crystal  symmetry  theory  result
fcc Fe23B6  -  r2SCAN  plasma frequency 2.60 eV; v_F,rms 2.39 ×10⁵ m/s; ρ_0λ product 21.9 ×10⁻¹⁶ Ω m²; degree of spin polarization of the current 62 %
Hf2Mn12P7  P-6, No. 174  r2SCAN  volume scaling exponent of the magnetic moment 2.26; inverse volume compressibility 104 GPa
Ca2CuF8  C2/m, No. 12  r2SCAN  bulk elastic modulus 72 GPa
niobium oxytrichloride  P42/mnm, No. 136  r2SCAN+rVV10  absolute value of the nuclear quadrupole coupling constant of oxygen 0.412 MHz; highest nuclear quadrupole resonance frequency of oxygen 0.119 MHz